Ti3GaN(010) surface in Cmcm, No. 63, terminated by a half layer of Ga over 2 Ti
functional: r²SCAN
mean in-plane tensile surface stress: 2.1 N/m

Ti2NbBi(100) surface in P4/mmm, No. 123, terminated by a half layer of NbBi over 2 Ti
functional: r²SCAN
mean in-plane tensile surface stress: 1.1 N/m

SrPd2P2 in I4/mmm, (112) surface, ending in P over SrPd2
functional: r²SCAN
mean in-plane tensile surface stress: 0.5 N/m

Li3Ga(BO3)2(011) surface in P-1, No. 2, terminated by Li over LiO2
functional: r²SCAN
mean in-plane tensile surface stress: 0.0 N/m

chrome carbide (Cr3C2) in Pnma, No. 62, (100) surface plane, terminated by Cr over C
functional: r²SCAN
mean in-plane tensile surface stress: -1.9 N/m

Heusler ScNi2Sn(100) surface, terminated by a half layer of Ni over ScSn
functional: r²SCAN
mean in-plane tensile surface stress: 1.0 N/m

MnHfSb2O8(130) surface in Cmmm, No. 65, terminated by a half layer of Sb over 2 O
functional: r2SCAN+U
mean in-plane tensile surface stress: 2.5 N/m

Y2Ni3Si5(101) surface in Ibam, No. 72, terminated by Ni over Si
functional: r²SCAN
mean in-plane tensile surface stress: 1.5 N/m

infinite-layer SrCuO2(001) surface, terminated by a half layer of CuO2 over Sr
functional: r²SCAN
mean in-plane tensile surface stress: -1.0 N/m

Y2Sc2O(110) surface in P4/mmm, No. 123, terminated by a half layer of Sc2O over 2 Y
functional: r²SCAN
mean in-plane tensile surface stress: 1.1 N/m

Sr2Ga2O5(010) surface in Pbca, No. 61, terminated by Sr over a half layer of Sr and O
functional: r²SCAN
mean in-plane tensile surface stress: -0.2 N/m

BaAuSbTe3(10-1) surface in P21/m, No. 11, terminated by Ba over Te
functional: r2SCAN+rVV10
mean in-plane tensile surface stress: -0.2 N/m

W3B2(201) surface in P4/mbm, No. 127, terminated by B over W
functional: r²SCAN
mean in-plane tensile surface stress: 4.3 N/m

Ba3NbP3O(001) surface in Pnma, No. 62, terminated by Ba3P over 2 P
functional: r2SCAN+rVV10
mean in-plane tensile surface stress: 0.6 N/m

C10H12Br10S8(121) surface in P-1, No. 2, terminated by H over H and C3H2S4Br4
functional: r2SCAN+rVV10
mean in-plane tensile surface stress: 0.0 N/m

UPd2Ge2 in I4/mmm, (101) surface, ending in half a plane of U over Pd
functional: r²SCAN
mean in-plane tensile surface stress: 0.6 N/m

o-MoRuP(210) surface, terminated by P over Mo
functional: r²SCAN
mean in-plane tensile surface stress: 2.0 N/m

Mn2TaAl(110) surface in Fm-3m, No. 225, terminated by Mn2TaAl over Mn2TaAl
functional: r²SCAN
mean in-plane tensile surface stress: 0.8 N/m

BaMn2Bi2(001) surface in I4/mmm, No. 139, terminated by a half layer of Ba over Bi
functional: r2SCAN+rVV10
mean in-plane tensile surface stress: -0.4 N/m

LiCaSi2(001) surface in Pnma, No. 62, terminated by Si over Li
functional: r²SCAN
mean in-plane tensile surface stress: -0.3 N/m

Tb2Ni2Sn(201) surface in P4/mbm, No. 127, terminated by Ni over Tb
functional: r²SCAN
mean in-plane tensile surface stress: 1.2 N/m

tetragonal perovskite strontium tantalum oxynitride(100) surface, terminated by O over SrTaN
functional: r²SCAN
mean in-plane tensile surface stress: 1.0 N/m

YIr3(0001) surface in R-3m, No. 166, terminated by a half layer of Ir over Y
functional: r²SCAN
mean in-plane tensile surface stress: 3.0 N/m

Sc4Ir3Zn(0001) surface in R-3m, No. 166, terminated by a half layer of Zn over Sc
functional: r²SCAN
mean in-plane tensile surface stress: 2.2 N/m